| formula | space group | method | energy of Co²⁺'s ⁴T1(F) band [eV] | energy of Co²⁺'s ⁴T1(P) band [eV] |
|---|---|---|---|---|
| ordered Cd$_{0.75}$Zn$_{0.25}$S | P$\bar{4}$3m | NEVPT2 | 0.72 | 2.27 |